Calculated properties

We ran PBEsol on Fe substituting for Mn in YMn4Al8 (I4/mmm) (25% Fe) and found that its density of states within about 0.4 eV of the Fermi level is 0.663 states/eV per atom, its spin polarisation near the Fermi level is -10.67 %, its net spin moment of the cell is 7.205 μB and its largest spin moment on one atom is 2.060 μB. We ran MS0 on neutral v<sub>V</sub> in VSiSb (P4/nmm, No. 129) (24-atom cell) and found that its density of states within about 0.4 eV of the Fermi level is 0.329 states/eV per atom. When AlAg<sub>2</sub>Ba (P6<sub>3</sub>/mmc, No. 194) is calculated with r2SCAN+SOC, the density of states within about 0.4 eV of the Fermi level is 0.514 states/eV per atom. When ditantalum silicide (I4/mcm, No. 140) is calculated with v2-sregTM, the density of states within about 0.4 eV of the Fermi level is 0.572 states/eV per atom. We ran GFN1-xTB (tight binding) on a neutral Mo-on-Se antisite (site 4 of 4) in WTiMo2Se8 (Imm2) (24-atom cell) and found that its density of states within about 0.4 eV of the Fermi level is 0.317 states/eV per atom. When AuMn<sub>2</sub>S<sub>4</sub> (Fd-3m, No. 227) is calculated with MS-B86bl, the density of states within about 0.4 eV of the Fermi level is 0.431 states/eV per atom, the spin polarisation near the Fermi level is -77.38 % and the largest spin moment on one atom is 2.441 μB. We ran r2SCAN+SOC on SnAu<sub>2</sub>Ca<sub>5</sub> (Fmmm, No. 69) and found that its density of states within about 0.4 eV of the Fermi level is 0.606 states/eV per atom. When neutral Ir<sub>Rh</sub> in RhIr<sub>2</sub> (P4/mmm, No. 123) (54-atom cell) is calculated with HSE06, the density of states within about 0.4 eV of the Fermi level is 0.791 states/eV per atom.